Computed values

According to r2SCAN, the (100) face of SrRhNiSb2 (P4/nmm, No. 129) (6.7 Å thin film) has a surface energy γ of 0.8 J/m².

According to r2SCAN, the (11-20) face of NaScS2 (R-3m, No. 166) (7.4 Å thin film) has an IP of 5.4 eV.

At the PBEsol level, a silicon-for-gallium substitution (Si_{Ga}) (next to 4 N) in Ga3AlN3As (Cm, No. 8) (16.7% Si doping) shows an electronic density of states near the Fermi level (within about 0.4 eV) of 0.087 states/eV per atom.

According to v2-sregTM, the (11-20) face of YPtP (P-6m2, No. 187) (6.1 Å thin film) has an electronic density of states near the Fermi level (within about 0.2 eV) of 0.379 states/eV per atom.

At the PBEsol level, ZrV3N4 (Pm-3m, No. 221) shows a volume per atom of 9 Å³/atom.

According to N12, Na3PS4 (Pmn21, No. 31) has an onset of the high-absorption region (α ≥ 10/μm) of 4.155 eV, a reflectance at 589 nm of 11.72 %, an index of refraction n for 589 nm light of 2.041, an extinction coefficient κ (λ = 589 nm) of 0.000, an index of refraction n for 193 nm light of 1.885 and an extinction coefficient κ (λ = 193 nm) of 0.866.

According to MACE-MPA-0 (machine-learned potential), Nb6TaMo4Ti (Immm) has a speed of sound (shear waves, polycrystal) of 2.087 km/s and a θ_D from elastic constants of 273.4 K.

According to r2SCAN+rVV10, a lead-for-antimony substitution (Pb_{Sb}) in Sn2Sb2STe4 (P-3m1, No. 164) (1 in every 8 substituted) has a cell parameter a of 4.279 Å, a lattice parameter c of 17.30 Å, a mean distance between the dopant and its 6 nearest neighbours of 3.182 Å and a lattice volume change on a per-atom basis of -0.434 %.

According to r2SCAN, ordered Cd0.2Zn0.8Se0.7S0.1Te0.2 (C2, No. 5) has an orientationally averaged effective hole mass (harmonic average) of 0.549 m_0 and an E_mix (ref. CdZn4Se4Te and CdZn4S4Te, both Imm2) of 2.327 meV per atom.

At the rMS-RPBEl level, a two-dimensional crystal of Mn2GeBr6 (C2/m, No. 12) (1 monolayer) shows an IP of 6.2 eV.

At the PBEsol+DMFT level, Cl substituting for O in Sr2MnGe2OS6 (P-421m) (1 in 4) (remark: not the ground state) shows a largest screened d-shell local moment in the paramagnetic phase of 4.771 μ_B and a maximum short-time (τ = 0) d-shell moment of 4.796 μ_B.

According to HISS, the (10-10) face of Zr3RhGa5 (P-62m, No. 189) (17.2 Å thin film) has an E_vac − E_F of 3.6 eV.

At the DD-RSH-CAM level, a beryllium-for-zinc substitution (Be_{Zn}) in Ag2ZnSiO4 (Pc, No. 7) (1 in every 4 substituted) shows a computed width of the largest electronic gap close to E_F of 3.769 eV and a computed electronic gap between occupied and empty levels of 3.769 eV.

At the HSE06 level, a neutral Ga vacancy in AgGa2Se4 (P-42m) (28-atom cell, from the pure elements) (remark: doubtful: it includes the strain energy of another functional's geometry) shows a ΔE_f of 3.8 eV.

At the PBEsol level, Au8AgIn2 (Immm, No. 71) (remark: without LO-TO splitting) shows a maximum zone-center phonon frequency (no LO-TO splitting) of 154 1/cm.

According to r2SCAN-L, the (010) surface of BaMgF4 (Cmcm) (14.4 Å film) has an IP of 8.1 eV.

At the r2SCAN+D4+SOC level, a neutral antimony monovacancy (V_{Sb}) (next to 1 Se and 5 Te) in Sb2SeTe2 (P-1, No. 2) (30-atom supercell, referenced to the pure elements) (remark: doubtful: it includes the strain energy of another functional's geometry) shows a ΔE_f of 1.3 eV.

According to LAK, the (11-20) face of AlBN2 (R3m, No. 160) (4.3 Å thin film) has an electron affinity of 3.3 eV.

According to MS-B86bl, an iodine-for-selenium substitution (I_{Se}) in W3Se2Te4 (P-6m2, No. 187) (1 in every 8 substituted) (remark: doubtful) has a total magnetization of the cell of 0.108 μ_B and a maximum spin magnetic moment on a single atom of 0.029 μ_B.

According to r2SCAN, a titanium-for-iron substitution (Ti_{Fe}) (next to 4 Fe and 4 Si) in Fe3Si (Fm-3m, No. 225) (1 in every 24 substituted) (remark: doubtful) has an electronic density of states near the Fermi level (within about 0.4 eV) of 0.702 states/eV per atom, a spin polarization around the Fermi energy of -42.49 %, a total magnetization of the cell of 50.09 μ_B and a maximum spin magnetic moment on a single atom of 2.723 μ_B.

At the PBEsol level, a neutral carbon monovacancy (V_{C}) in Hf3ZrCN3 (Pm-3m, No. 221) (32-atom supercell, referenced to the pure elements) shows a ΔE_f of 1.8 eV.

According to PBEsol, AlPd11Sn4 (Ama2, No. 40) (distant dopant pair) (remark: doubtful) has a pair interaction energy (negative = attractive) of 0.568 eV.

According to PBEsol, TlO3Cl (R3m, No. 160) has an electron band mass of 0.64 m_0.

At the PBEsol level, Sc2Ni2In (P4/mbm, No. 127) shows a volume per atom of 17 Å³/atom.

At the PET-OMat-S (machine-learned potential) level, ordered Al0.75Ga0.25P0.25Sb0.75 (Pm, No. 6) shows a polycrystalline longitudinal sound velocity of 4.728 km/s, a speed of sound (shear waves, polycrystal) of 2.682 km/s and a θ_D from elastic constants of 293.0 K.

According to PBEsol, a (100) surface slab of NbPd (thickness ≈ 9 Å, indices referred to the ordered cell) has a cell parameter a of 2.818 Å, a b lattice parameter of 5.019 Å, an average nearest-neighbor distance of 2.670 Å and a z_max − z_min of the atomic positions of 6.700 Å.

At the HSE06 level, neutral argon at an interstitial site (Ar_{i}) in Ba2CuSi2O7 (C2/c, No. 15) (24-atom supercell, referenced to the pure elements) (remark: doubtful: it includes the strain energy of another functional's geometry) shows a ΔE_f of 2.3 eV.

According to r2SCAN, Mg substituting for Zn (4-fold site) in ThZn4 (I4/mmm) (1 in 20) has a cell parameter a of 4.269 Å, a lattice parameter c of 10.30 Å, a mean distance between the dopant and its 4 nearest neighbours of 2.624 Å and a lattice volume change on a per-atom basis of 1.531 %.

At the PET-OMat-S (machine-learned potential) level, Cd2Zn4STe4Se (Cm, No. 8) shows a speed of sound (shear waves, polycrystal) of 1.906 km/s and a θ_D from elastic constants of 206.4 K.

At the SevenNet-0 (machine-learned potential) level, a nitrogen-for-oxygen substitution (N_{O}) (site 5 of 5) in NaTePO5 (P-1, No. 2) (1 in every 20 substituted) shows a ΔE_sub of 4.0 eV.

At the PBEsol level, a tungsten-for-lanthanum substitution (W_{La}) in rhombohedral perovskite LaCuO3 (1 in every 8 substituted) shows an electronic density of states near the Fermi level (within about 0.4 eV) of 0.294 states/eV per atom.

According to r2SCAN, HfRhZn2 (Cmm2, No. 35) has a volumetric mass density of 10.86 g/cc, an average nearest-neighbor distance of 2.658 Å and a mean separation ⟨d⟩ between hafnium and its 14 closest neighbors of 2.965 Å.